## SrSeF6 (C2/m)
r²SCAN results
volume: 18.7 Å³ per atom